First-principles data

The boron-phosphorus pair (B_Si–P_Si) in β-trisilicon tetranitride (charge -1, spin 1/2, about C1 symmetry, nucleus: N with 1 P at 1.72 Å and 2 Si at 1.74 to 1.75 Å, 1.72 Å from the atom with the most spin) was studied in DD-PBE0 on HSE06 geometries (remark: this charge is never the stable one), where its a_iso(¹⁴N) equals 26.6 MHz, its b(¹⁴N) in A∥ = a + 2b equals 3.15 MHz, its ¹⁴N quadrupole coupling constant e²qQ/h equals -3.21 MHz and its Voronoi spin population of the atom equals 0.075 electrons.